Computed values

Calculations on MnSO4·5H2O (space group P-1) with r2SCAN+U+rVV10 yield a valence-band effective DOS at 300 K of 5.2e+20 per cm³, a VB1–VB2 splitting in the spin channel of the VBM of 0.25 eV and an energy offset to the valence-band maximum of the other spin channel of 1.85 eV.